First-principles data

We ran r²SCAN + spin-orbit coupling on BaAg2ZrS4 (space group I222) and found that its intrinsic charge-carrier density (n_i, 600 K) is 1.4e+15 cm^-3 and its intrinsic charge-carrier density (n_i, 900 K) is 1e+17 cm^-3.
We ran r²SCAN + spin-orbit coupling on NdCuOTe (space group #129) and found that its intrinsic charge-carrier density (n_i, 900 K) is 2.3e+16 cm^-3.
When copper germanium sulphide (Cu2GeS3) (space group #44) is calculated with r²SCAN + spin-orbit coupling (remark: The undoped crystal's own electrons and holes change the coefficient by 10 μV/K or more up to 10²⁰ per cm³ at 300 K, up to 10²⁰ at 600 K and up to 10²¹ at 900 K, and the second set's often at heavier doping and lower temperature too. Those values, of which some even have their sign reversed, hang on the overlap, and on giving electrons and holes the same relaxation time. r2SCAN can close a real gap. HSE06 gives these bands a gap of 0.65 eV), the intrinsic charge-carrier density (n_i, 300 K) is 2.7e+19 cm^-3, the intrinsic charge-carrier density (n_i, 600 K) is 7.5e+19 cm^-3 and the intrinsic charge-carrier density (n_i, 900 K) is 1.5e+20 cm^-3.
We ran r²SCAN + spin-orbit coupling on Hg2ZnTe3 (space group #9) (remark: The undoped crystal's own electrons and holes change the coefficient by 10 μV/K or more up to 10¹⁹ per cm³ at 300 K, up to 10¹⁹ at 600 K and up to 10²⁰ at 900 K, and the second set's often at heavier doping and lower temperature too. Those values, of which some even have their sign reversed, hang on the gap, and on giving electrons and holes the same relaxation time. r2SCAN usually makes a gap too narrow. HSE06 gives these bands a gap of 0.38 eV) and found that its intrinsic charge-carrier density (n_i, 300 K) is 3.1e+17 cm^-3, its intrinsic charge-carrier density (n_i, 600 K) is 1.6e+18 cm^-3 and its intrinsic charge-carrier density (n_i, 900 K) is 4.3e+18 cm^-3.
We ran r²SCAN + spin-orbit coupling on NbRuP (space group #62) (remark: The undoped crystal's own electrons and holes change the coefficient by 10 μV/K or more up to 10²¹ per cm³ at 300 K, up to 10²¹ at 600 K and up to 10²¹ at 900 K, and the second set's often at heavier doping and lower temperature too. Those values, of which some even have their sign reversed, hang on the overlap, and on giving electrons and holes the same relaxation time. r2SCAN can close a real gap. HSE06 gives these bands no gap) and found that its intrinsic charge-carrier density (n_i, 300 K) is 8.5e+20 cm^-3, its intrinsic charge-carrier density (n_i, 600 K) is 1e+21 cm^-3 and its intrinsic charge-carrier density (n_i, 900 K) is 1.3e+21 cm^-3.
We ran r²SCAN + spin-orbit coupling on perovskite CaZrS3 (space group Pnma) and found that its intrinsic charge-carrier density (n_i, 900 K) is 1e+16 cm^-3.
We ran r²SCAN + spin-orbit coupling on anti-Ruddlesden-Popper Sr4P2O (space group I4/mmm) and found that its intrinsic charge-carrier density (n_i, 900 K) is 6.4e+15 cm^-3.
We ran r²SCAN + spin-orbit coupling on KPt2S3 (space group #166) (remark: The undoped crystal's own electrons and holes change the coefficient by 10 μV/K or more up to 10¹⁸ per cm³ at 900 K, and the second set's often at heavier doping and lower temperature too. Those values hang on the gap, and on giving electrons and holes the same relaxation time. r2SCAN usually makes a gap too narrow. HSE06 gives these bands a gap of 2.03 eV) and found that its intrinsic charge-carrier density (n_i, 900 K) is 1.3e+17 cm^-3.
We ran r²SCAN + spin-orbit coupling on CuAuGa2S4 (space group I-4) (remark: The undoped crystal's own electrons and holes change the coefficient by 10 μV/K or more up to 10¹⁹ per cm³ at 900 K, and the second set's often at heavier doping and lower temperature too. Those values hang on the gap, and on giving electrons and holes the same relaxation time. r2SCAN usually makes a gap too narrow. HSE06 gives these bands a gap of 1.59 eV) and found that its intrinsic charge-carrier density (n_i, 600 K) is 1.4e+16 cm^-3 and its intrinsic charge-carrier density (n_i, 900 K) is 4e+17 cm^-3.
When CaLa4Cu6S10 (space group P-1) is calculated with r²SCAN + spin-orbit coupling, the intrinsic charge-carrier density (n_i, 900 K) is 6e+15 cm^-3.
We ran r²SCAN + spin-orbit coupling on Bi4O4Se3 (space group #38) (remark: The undoped crystal's own electrons and holes change the coefficient by 10 μV/K or more up to 10¹⁹ per cm³ at 600 K and up to 10¹⁹ at 900 K, and the second set's often at heavier doping and lower temperature too. Those values hang on the gap, and on giving electrons and holes the same relaxation time. r2SCAN usually makes a gap too narrow. HSE06 gives these bands a gap of 0.71 eV) and found that its intrinsic charge-carrier density (n_i, 300 K) is 1.6e+16 cm^-3, its intrinsic charge-carrier density (n_i, 600 K) is 1.9e+18 cm^-3 and its intrinsic charge-carrier density (n_i, 900 K) is 1.2e+19 cm^-3.
We ran HSE06 + spin-orbit coupling on AlSiP3 (space group #62) and found that its intrinsic charge-carrier density (n_i, 600 K) is 9.7e+15 cm^-3 and its intrinsic charge-carrier density (n_i, 900 K) is 3e+17 cm^-3.
We ran HSE06 + spin-orbit coupling on Hf2N2Se (space group #194) and found that its intrinsic charge-carrier density (n_i, 900 K) is 1e+16 cm^-3.
We ran r²SCAN + spin-orbit coupling on Au3NbTe4 (space group #215) (remark: The undoped crystal's own electrons and holes change the coefficient by 10 μV/K or more up to 10¹⁸ per cm³ at 900 K, and the second set's often at heavier doping and lower temperature too. Those values hang on the gap, and on giving electrons and holes the same relaxation time. r2SCAN usually makes a gap too narrow. HSE06 gives these bands a gap of 1.46 eV) and found that its intrinsic charge-carrier density (n_i, 600 K) is 4.1e+15 cm^-3 and its intrinsic charge-carrier density (n_i, 900 K) is 3.2e+17 cm^-3.
We ran HSE06 + spin-orbit coupling on antifluorite magnesium methanide and found that its intrinsic charge-carrier density (n_i, 900 K) is 3.5e+16 cm^-3.
When BaAgSb (space group P63/mmc) is calculated with HSE06 + spin-orbit coupling, the intrinsic charge-carrier density (n_i, 300 K) is 8.6e+15 cm^-3, the intrinsic charge-carrier density (n_i, 600 K) is 6.8e+17 cm^-3 and the intrinsic charge-carrier density (n_i, 900 K) is 4.2e+18 cm^-3.
When BaNi2P4 (space group #71) is calculated with HSE06 + spin-orbit coupling, the intrinsic charge-carrier density (n_i, 300 K) is 1.8e+21 cm^-3, the intrinsic charge-carrier density (n_i, 600 K) is 1.9e+21 cm^-3 and the intrinsic charge-carrier density (n_i, 900 K) is 1.9e+21 cm^-3.
We ran r²SCAN + spin-orbit coupling on MgGa2SnAs4 (space group I-42m) (remark: The undoped crystal's own electrons and holes change the coefficient by 10 μV/K or more up to 10¹⁸ per cm³ at 900 K, and the second set's often at heavier doping and lower temperature too. Those values hang on the gap, and on giving electrons and holes the same relaxation time. r2SCAN usually makes a gap too narrow. HSE06 gives these bands a gap of 1.10 eV) and found that its intrinsic charge-carrier density (n_i, 600 K) is 5.9e+15 cm^-3 and its intrinsic charge-carrier density (n_i, 900 K) is 1.6e+17 cm^-3.
When BiRhTeO6 (space group #163) is calculated with r²SCAN + spin-orbit coupling (remark: The undoped crystal's own electrons and holes change the coefficient by 10 μV/K or more up to 10¹⁸ per cm³ at 900 K, and the second set's often at heavier doping and lower temperature too. Those values hang on the gap, and on giving electrons and holes the same relaxation time. r2SCAN usually makes a gap too narrow. HSE06 gives these bands a gap of 2.36 eV), the intrinsic charge-carrier density (n_i, 600 K) is 2.8e+15 cm^-3 and the intrinsic charge-carrier density (n_i, 900 K) is 2.9e+17 cm^-3.
We ran r²SCAN + spin-orbit coupling on WGe2 (space group Pnma) (remark: The undoped crystal's own electrons and holes change the coefficient by 10 μV/K or more up to 10²¹ per cm³ at 300 K, up to 10²¹ at 600 K and up to 10²¹ at 900 K, and the second set's often at heavier doping and lower temperature too. Those values hang on the overlap, and on giving electrons and holes the same relaxation time. HSE06 gives these bands no gap) and found that its intrinsic charge-carrier density (n_i, 300 K) is 3.7e+20 cm^-3, its intrinsic charge-carrier density (n_i, 600 K) is 4.2e+20 cm^-3 and its intrinsic charge-carrier density (n_i, 900 K) is 5e+20 cm^-3.
We ran HSE06 + spin-orbit coupling on thallium bismuth ditelluride (TlBiTe2) (space group #166) and found that its intrinsic charge-carrier density (n_i, 300 K) is 1.2e+18 cm^-3, its intrinsic charge-carrier density (n_i, 600 K) is 7.7e+18 cm^-3 and its intrinsic charge-carrier density (n_i, 900 K) is 2.4e+19 cm^-3.
When FeSi-type PdGa is calculated with HSE06 + spin-orbit coupling, the intrinsic charge-carrier density (n_i, 300 K) is 2.4e+21 cm^-3, the intrinsic charge-carrier density (n_i, 600 K) is 2.5e+21 cm^-3 and the intrinsic charge-carrier density (n_i, 900 K) is 2.5e+21 cm^-3.
We ran r²SCAN + spin-orbit coupling on Li5Pt2H9 (space group I4/mcm) (remark: The undoped crystal's own electrons and holes change the coefficient by 10 μV/K or more up to 10¹⁹ per cm³ at 300 K, up to 10²⁰ at 600 K and up to 10²⁰ at 900 K, and the second set's often at heavier doping and lower temperature too. Those values, of which some even have their sign reversed, hang on the gap, and on giving electrons and holes the same relaxation time. r2SCAN usually makes a gap too narrow. HSE06 gives these bands a gap of 0.78 eV) and found that its intrinsic charge-carrier density (n_i, 300 K) is 8.1e+17 cm^-3, its intrinsic charge-carrier density (n_i, 600 K) is 1e+19 cm^-3 and its intrinsic charge-carrier density (n_i, 900 K) is 3.1e+19 cm^-3.
We ran HSE06 + spin-orbit coupling on CdGeAsP (space group #9) and found that its intrinsic charge-carrier density (n_i, 600 K) is 2e+14 cm^-3 and its intrinsic charge-carrier density (n_i, 900 K) is 1.5e+16 cm^-3.